Simulation summary

Calculations on Pd$_5$PtAl$_2$ intermetallic [#55] with r2SCAN yield a plasma frequency of 4.72 eV, a rms Fermi velocity of 4.08 ×10⁵ m/s, a resistivity times mean free path of 10.6 ×10⁻¹⁶ Ω m², a lowest plasma frequency of 4.59 eV, a highest plasma frequency of 4.81 eV and a resistivity times mean free path along best axis of 10.3 ×10⁻¹⁶ Ω m².
With r2SCAN, we obtain for strontium erbium copper sulfide (SrErCuS$_3$) [#63] an electron density of states mass of 0.67 m_e, an effective density of conduction states at 300 K of 1.4e+19 per cm³, a distance to the next conduction band of 0.48 eV, a hole mass of 1.0 m_e, a hole density of states mass of 1.2 m_e and an effective density of valence states at 300 K of 3.3e+19 per cm³.